WFe2B3 in C2/m by GGA-PBE → D_calc 10.07 g/cm3, mean nearest-neighbor separation 1.991 Å, a-axis lattice constant 7.952 Å, unit-cell parameter b 3.053 Å, lattice parameter c 8.911 Å, β angle of the conventional unit cell 90.51 deg
Hf2N2O in #139 by GGA-PBEsol → D_calc 7.830 g/cm3, mean nearest-neighbor separation 2.012 Å, a-axis lattice constant 3.966 Å, lattice parameter c 10.81 Å, average distance from the Hf site to its 4 nearest neighbors 2.079 Å